Computed values

scheelite-type BaMoO4 (I41/a) by DFT-LDA -> ΔE<sub>f</sub> -2.88 eV atom⁻¹ [lab value: formation enthalpy -370 kcal/mol (298 K)]
Zn2SnO4 (Pbam) by r²SCAN -> ΔE<sub>f</sub> -1.70 eV atom⁻¹
Co4 Ni1 Pd3 (C222, No. 21) by PET-OMat-S (machine-learned potential) -> ΔE<sub>f</sub> 0.07 eV atom⁻¹
Ba1 Cl3 Cs1 (P4/mbm, No. 127) by rSCAN (remark: doubtful: it includes the strain energy of another functional's geometry) -> ΔE<sub>f</sub> -2.58 eV atom⁻¹